First-principles data

With transition-state theory on rev-vdW-DF2//r²SCAN+rVV10, we obtain for the etch step (*Ge)2SiCl2 + HCl(g) → (*Ge)SiCl3 + *GeH (HCl breaking the Si-Ge back bond; once the site has reacted with 1 Cl2; Ge in place of two of the site's Si neighbours) on Si(100)-(2×1), with one Cl on each dimer atom (1.18 nm² cell) (remark: r2SCAN+rVV10 missed its lab check on barriers; a lower path may exist; includes the strain of a crowded layer) a log10 of the gas-surface reaction rate per open site in s⁻¹ at 1 Torr and 25 °C, gas phase as the initial state of -23.8, a log10 of the gas-surface reaction rate per open site in s⁻¹ at 1 Torr and 250 °C, gas phase as the initial state of -12.5, a log10 of the gas-surface reaction rate per open site in s⁻¹ at 1 Torr and 600 °C, gas phase as the initial state of -6.4 and a log10 of the first-order rate constant in s⁻¹ for reaction of the adsorbed reactant at 25 °C of -17.3.
Calculations on the reaction O-AlMe(OiPr)* + NH3 → O-Al(NH2)(OiPr)* + CH4 (co-reactant's ligand exchange; following O-H* + AlMe2(OiPr) → O-AlMe(OiPr)* + CH4; the grafted Al is bonded to one O and one OH of the surface) on SiO₂(101) surface (α-cristobalite) bearing 4.9 OH/nm² as single silanols (1.63 nm² cell) with transition-state theory on r²SCAN+rVV10 (remark: this method missed its lab check on barriers) yield a common logarithm of the barrier-crossing frequency per free site, in s⁻¹, from the gas at 1 Torr and 100 °C of -6.8, a common logarithm of the barrier-crossing frequency per free site, in s⁻¹, from the gas at 1 Torr and 200 °C of -4.8, a common logarithm of the barrier-crossing frequency per free site, in s⁻¹, from the gas at 1 Torr and 300 °C of -3.5, a common logarithm of the barrier-crossing frequency per free site, in s⁻¹, from the gas at 1 Torr and 400 °C of -2.6, a log₁₀ of the first-order rate constant for reaction from the adsorbed state, in s⁻¹, at 100 °C of -6.6 and a log₁₀ of the first-order rate constant for reaction from the adsorbed state, in s⁻¹, at 200 °C of -2.5.